First-principles data

* Mg₂Sn(110) [Fm3̄m] on top of ZnF₂(110) [P4₂/mnm]: r2SCAN+rVV10 work of separation 1.41 J/m², shortest distance across 2.04 Å, interface dipole -0.34 eV
* ScRh₃/AlGaN₂(0001) metal-semiconductor junction: r2SCAN interface energy 0.92 J/m²
* AlInP₂(001) [P4̄m2] [zincblende (100)]/TiO₂(100) [P4₂/mnm] heterojunction: r2SCAN+rVV10 with HSE06 band edges valence offset (film less substrate) 2.32 eV, conduction offset (film less substrate) 1.13 eV
* MoSi₂/BeTe(110) metal-semiconductor junction: r2SCAN interface energy 2.09 J/m²
* Li(100) [Im3̄m] on top of MgF₂(100) [P4₂/mnm]: r2SCAN+rVV10 shortest distance across 1.81 Å, interface dipole -0.16 eV
* monolayer GeSe stacked on monolayer SnS₂: HSE06 with r2SCAN's spin-orbit shift (remark: unreliable, as it has next to no gap) calculated lower sheet's gap 2.457 eV, calculated upper sheet's gap 1.819 eV
* Pt₂Si/Cd₂SeTe(001) metal-semiconductor junction: r2SCAN with HSE06 band edges (remark: this method failed a lab check: a barrier's change between two contacts on one III–V crystal; this method failed a lab check: a barrier's change between two nitrides or other such compounds on Si or Ge) electron barrier -0.02 eV, hole barrier 1.12 eV
* a-Al₀.₈Si₀.₂O₁.₆/ML WSe₂ insulator-semiconductor interface: dielectric-dependent PBE0 (remark: a learned potential made the glass; this method failed its lab check) calculated insulator gap 7.532 eV
* KZnF₃(110) [Pm3̄m] on top of LaInO₃(100) [Pnma]: r2SCAN+rVV10 work of separation 2.01 J/m², shortest distance across 1.94 Å, interface dipole 0.50 eV
* F-43m BeTe(110) on F-43m ZnS(110): HSE06 (remark: this method missed its lab check) conduction offset (film less substrate) 0.78 eV
* Sb(0001) deposited on Si₂N₂O(110): r2SCAN+rVV10 (remark: this method failed its lab check) work of separation 0.65 J/m², work of adhesion (at most twice the metal's surface energy) 0.60 J/m², contact angle 0 degrees
* Tl_Ge or Tl_Si at the Si₀.₅Ge₀.₅/Si(001) interface, 1.69×10¹⁴ atoms/cm²: r2SCAN (remark: the alloy is an ordered stand-in) energy relative to the main interface site (in place of Si, in the second atomic layer of Si0.5Ge0.5) 0.00 eV, energy relative to the main interface site (in place of Ge, in the interior of Si0.5Ge0.5) 0.05 eV, energy relative to the main interface site (in place of Si, in the interior of Si0.5Ge0.5) -0.05 eV
* P21/c Ba2TiO4(010) on Imma Zn2SnO4(101) [spinel (111)]: r2SCAN+rVV10 with HSE06 band edges valence offset (film less substrate) -0.29 eV, conduction offset (film less substrate) 2.65 eV
* a-Ba₀.₇Si₀.₃O₁.₃/4H-SiC insulator-semiconductor interface: r2SCAN with hybrid band edges (remark: a learned potential made the glass; this method failed a lab check: barrier for electrons) electron barrier 1.007 eV
* a-Zr₀.₆Al₀.₄O₁.₈/GaN insulator-semiconductor interface: dielectric-dependent PBE0 (remark: a learned potential made the glass) calculated insulator gap 6.080 eV
* Pnnm FeP2(010) on P-3m1 MgO2H2(0001): r2SCAN+rVV10 work of separation 0.27 J/m², shortest distance across 2.40 Å, interface dipole 0.66 eV
* interface of InₓGa₁₋ₓP (x = 0.9375) with InₓGa₁₋ₓAs (x = 0.5625), (001) orientation, at the in-plane lattice constant of In₀.₉₃₇₅Ga₀.₀₆₂₅P: HSE06 with spin–orbit coupling electron barrier from the first layer into the second -0.323 eV, hole barrier from the first layer into the second -0.477 eV, calculated first layer's gap 1.412 eV, calculated second layer's gap 0.612 eV
* Ti(0001) on TiSi(001) (FeB structure): r2SCAN+rVV10 spacing 1.81 Å
* SiO₂(amorphous)/HfO₂(largely crystalline) with a layer of 75% Po–25% In mixed oxide: r2SCAN (remark: a learned potential made the glass) added thickness 2.974 Å, energy per cation from its crystalline oxide 0.042 eV
* Tl(0001) on KBr(110) (rock salt structure): r2SCAN+rVV10 (remark: this method failed a lab check: a work of adhesion's change between two substrates) work of separation 0.27 J/m², work of adhesion (at most twice the metal's surface energy) 0.27 J/m², contact angle 115 degrees
* NbGa₃/c-BN(110) metal-semiconductor junction: r2SCAN interface energy 3.62 J/m²
* Pnma Sr2Sn(001) on P-4m2 Si3Ge(210) [diamond structure (310)]: r2SCAN+rVV10 work of separation 1.77 J/m², shortest distance across 2.79 Å, interface dipole -2.37 eV
* CoSi₂(110) contact to Si(110) with boron substituted for silicon at the interface, 1.59×10¹⁴ atoms/cm²: HSE06 (remark: another sort of site lies lower; the contact is strongly strained; the reference site may not be converged; an idealized interface; the same calculation in r2SCAN failed its lab check) segregation energy (from the interior of Si) -0.74 eV, segregation energy (from the interior of CoSi2) -1.43 eV, partition energy (inside CoSi2 less inside Si) 0.69 eV
* Tl(0001) deposited on zinc blende-structured SiC(110): r2SCAN+rVV10 spacing 2.26 Å